DFT results

| Crystal | System | Method | Remark | IR intensity per cell from the dynamic dipole normal to the surface [km/mol] |
|---|---|---|---|---|
| α-cristobalite SiO2(101) with a single-silanol density of 4.9 nm⁻² | band of the torsion of OH bonded to Si (mixed with the rock of CH3 bonded to C; the higher in wavenumber of 2 such; one mode per cell) at the reacting site after the step O-H* + SiMe3(NEt2) → O-SiMe2(NEt2)* + CH4, lateral cell size 1.6 nm² | rev-vdW-DF2 | not checked against measurements; the product may have lower forms | 14 |